DFT results

Within r2SCAN meta-GGA, Na$_{5}$VO$_{5}$ [Pbcm, #57] is found to have a hole effective mass along [001] of 25 m₀. Hf$_{2}$ON$_{2}$ [P2/c, #13] was studied in r2SCAN meta-GGA, where its 5d orbital population per Hf atom (occupied states) equals 1.9, its barycentre of the filled part of the Hf 5d band referenced to the valence band edge E$_{v}$ equals -3.47 eV, its 2p orbital population per O atom (occupied states) equals 5.0, its barycentre of the filled part of the O 2p band referenced to the valence band edge E$_{v}$ equals -4.42 eV, its 2p orbital population per N atom (occupied states) equals 4.2 and its barycentre of the filled part of the N 2p band referenced to the valence band edge E$_{v}$ equals -2.19 eV. Within r2SCAN+rVV10, Sb$_{2}$Se [Cmm2, #35] is found to have a ΔE$_{f}$ of -0.07 eV atom⁻¹. Ti$_{3}$Pd$_{4}$Sb$_{4}$ [I-42m, #121] was studied in r2SCAN meta-GGA, where its volume per atom equals 21.1 A^3/atom. Mg3Rh7P4 [C2/m] was studied in r2SCAN meta-GGA, where its C$_{11}$ equals 246 GPa, its C$_{12}$ equals 138 GPa, its C$_{13}$ equals 161 GPa, its C$_{22}$ equals 253 GPa, its C$_{23}$ equals 130 GPa and its C$_{33}$ equals 224 GPa. Within r2SCAN meta-GGA, Sc12Ni6Te [Im-3] is found to have a plasma frequency of 1.82 eV, a root mean square (RMS) electron velocity on the Fermi surface of 1.90 ×10⁵ m/s and a resistivity–mean free path product (ρλ) of 30.8 ×10⁻¹⁶ Ω m². Within r2SCAN+rVV10, Nb$_{2}$MoSe$_{6}$ [C2/m, #12] is found to have an unscreened Drude plasma frequency ħω_p of 1.68 eV, a smallest eigenvalue of the unscreened plasma frequency tensor of 0.97 eV, a lowest plasmon energy ħω_pl of 20.90 eV, an α$_{s}$ (opaque sample) of 62 %, a fraction of daylight transmitted by a 10-nm-thick film of 35 % and a spectral extent of optical hyperbolicity of 0.00 eV. Na2CuCrF7 [Pnma] was studied in r2SCAN+U, where its ΔE$_{f}$ equals -2.73 eV atom⁻¹. Within r2SCAN meta-GGA, SrMgRu$_{2}$O$_{8}$ [P-3m1, #164] is found to have an average Bader volume per Sr atom of 17.6 Å³, an average Bader volume per Mg atom of 4.7 Å³, an average Bader volume per Ru atom of 12.8 Å³ and an average Bader volume per O atom of 17.0 Å³. Within r2SCAN meta-GGA, V$_{6}$GeSi [Pm-3, #200] is found to have a mean combined spin moment of each V atom and the polarization it induces of 0.23 μ_B. Within r2SCAN meta-GGA, Y$_{3}$Au$_{3}$Al$_{8}$ [C2/m, #12] is found to have an Y 4d partial density of states at the Fermi level per eV per Y atom of 0.95, an Au 5d partial density of states at the Fermi level per eV per Au atom of 0.12 and an Al 3p partial density of states at the Fermi level per eV per Al atom of 0.25. Within r2SCAN+rVV10, C$_{2}$H$_{9}$GaN$_{2}$ [Cc, #9] is found to have a C$_{44}$ of 3.6 GPa, a C$_{55}$ of 2.8 GPa, a C$_{66}$ of 7.8 GPa, a C$_{15}$ of 0.1 GPa, a C$_{25}$ of 0.4 GPa and a C$_{35}$ of 0.0 GPa.